We ran r2SCAN on a defect pair of the H interstitial and a substitutional F impurity at the O site in hafnium oxide (HfO$_{2}$) (Pca2$_{1}$, orthorhombic) and found that its binding energy E$_{b}$ (energy released on pairing) for ($\mathrm{F_{O}}$–$\mathrm{H_{i}}$)[2+] formed from $\mathrm{F_{O}}$[1+] + $\mathrm{H_{i}}$[1+] is -0.10 eV, its binding energy E$_{b}$ (energy released on pairing) for ($\mathrm{F_{O}}$–$\mathrm{H_{i}}$)[0] formed from $\mathrm{F_{O}}$[1+] + $\mathrm{H_{i}}$[1−] is 0.39 eV and its binding energy E$_{b}$ (energy released on pairing) for ($\mathrm{F_{O}}$–$\mathrm{H_{i}}$)[2−] formed from $\mathrm{F_{O}}$[1−] + $\mathrm{H_{i}}$[1−] is 0.74 eV.